Calculated properties

| Compound | Symmetry | Case | Method | Remark | Result |
|---|---|---|---|---|---|
| the reaction Hf(CH2)* → Hf* + CH2* on Si-terminated HfSi(210) (axes b < c < a) | - | - | r²SCAN+rVV10//rev-vdW-DF2 | this method puts whole depositions too far uphill | ΔE_rxn (species adsorbed separately) 0.49 eV |
| (101)-oriented α-cristobalite SiO2 with a single-silanol surface concentration of 4.9 × 10¹⁴ cm⁻² | - | adsorbed product of the step O-GaCl2* + H → O-GaCl* + HCl (earlier: GaCl3 monomer binds at O-H and loses Cl as HCl), at a coverage of 0.61/nm² | r²SCAN on r²SCAN+rVV10 geometries | the product may have lower forms | ΔVL on adsorption with respect to the adsorbate-free substrate 0.03 eV |
| monoclinic ZrO2 | - | cobalt substituting for zirconium, charge -1, spin 2, about C1 symmetry, nucleus: O with 1 Co at 2.01 Å and 2 Zr at 2.03 to 2.04 Å, 2.01 Å from the atom with the most spin | PBEsol on HSE06 geometries | - | isotropic part of the ¹⁷O hyperfine tensor -13.4 MHz; A_dip(¹⁷O) (A∥ = A_iso + 2A_dip) -5.55 MHz; eQV_zz/h at the ¹⁷O nucleus -1.87 MHz; ∫(ρ↑ − ρ↓) dV over the atom's Voronoi cell 0.158 electrons |
| SiH3CH3* → CH3* + SiH3* over CoSi(100) terminated by Co and Si, CO precoverage 3.4 nm⁻² | - | surface cell area 1.17 nm² | RPBE//rev-vdW-DF2 | not checked against measurements | ΔE_rxn (species adsorbed separately) 0.05 eV |
| gas-phase insertion Ti(CH3)2Cp2 + SiH2 → Ti(SiH2CH3)(CH3)Cp2 | - | - | PBE0-D3(BJ)//ωB97X-D3(BJ) | the same calculation in ωB97M-V missed its lab check on transition metals' reaction enthalpies | ΔrH(298 K) -302.8 kJ mol⁻¹ |
| Cu(P(CH3)3)(acac)/Al(CH3)3 thermal ALD of Cu on Cu(111) | - | doses: 10 Pa for 2 s then 100 Pa for 10 s, with 5 s purges, acac: acetylacetonate | a mean-field microkinetic model on rev-vdW-DF2 (worse than guessing on published processes) | this model missed its lab check; the model has no sink for the precursor's carbon, so any that stays limits growth; growth, off the film's composition, with solid Al2O3 favoured; the co-reactant alone keeps depositing its own metal | net areal density of Cu atoms added per cycle at 400 °C 0.54 atoms/nm² |
| Ru(10-10) with 4.4 F per nm² on its terrace | - | etch step *RuO3 + *F → RuO3F(g) (the Ru is an adatom, and takes F from the terrace), 0.92 nm² cell | r²SCAN+rVV10 | not checked against measurements; its electronic state is in doubt; r2SCAN+rVV10's magnetism here may be an artefact; the open-shell product is less sure | desorption energy of the product molecule 7.09 eV |
| tetragonal HfSiO4 | I41/amd, tetragonal | pair made of antisite silicon on the hafnium sublattice and fluorine substituting for oxygen, q = -1 | r²SCAN | such values missed their lab check | initial-state chemical shift of the oxygen 1s binding energy for one atom 3.1 Å from the centre of the defect, referenced to the perfect lattice 0.12 eV; initial-state chemical shift of the oxygen 1s binding energy for one atom 3.3 Å from the centre of the defect, referenced to the perfect lattice -0.14 eV; initial-state chemical shift of the oxygen 1s binding energy for one atom 3.4 Å from the centre of the defect, referenced to the perfect lattice -0.15 eV; initial-state chemical shift of the oxygen 1s binding energy for one atom 3.6 Å from the centre of the defect, referenced to the perfect lattice 0.01 eV; O 1s ΔBE (initial state, defective minus perfect crystal, 2-atom average at 3.7 Å from the defect center) -0.03 eV |